vacuum-separated HfO$_{2}$ (001) slab containing 6 cation planes and constructed from the non-centrosymmetric orthorhombic structure (space group Pca2_1), polar axis c, each side gains 4 H$_{2}$O for every 26 Å² cell, face names follow the film's polarization when cut | one-shot HSE06 on r2SCAN+rVV10 orbitals and geometries (remark: not checked against measurements; the film left that phase as it relaxed, and what it became depends on the search; some molecules are loosely bound and turn easily; sensitive to the arrangement of H; the k-mesh can miss a band edge) | ionization potential (IP) on the positive-polarization side: 5.84 eV | VBM depth below the vacuum level of the negative polar face: 6.47 eV | electron affinity of the positive polar surface: 0.98 eV | χ (P⁻ surface): 1.60 eV | calculated band gap (counting any surface states): 4.87 eV
a free-standing (010) film of 8 cation layers cut from polar orthorhombic (Pca21) ZrO2, polar axis c, in-plane lattice relaxed, with areas as cut, bare | r2SCAN+rVV10 (remark: not checked against measurements; the k-mesh can miss a band edge) | IP (average of both sides): 7.43 eV | χ (mean of both faces): 3.32 eV | calculated band gap (counting any surface states): 4.11 eV
a free-standing (001) film of 2 cation layers cut from monoclinic (P21/c) Hf0.5Zr0.5O2, Hf and Zr in alternate planes, in-plane lattice relaxed, with areas as cut, bare | r2SCAN+rVV10 (remark: not checked against measurements; the film left that phase as it relaxed, and what it became depends on the search; the k-mesh can miss a band edge) | IP (average of both sides): 8.65 eV | χ (mean of both faces): 3.34 eV | calculated band gap (counting any surface states): 5.31 eV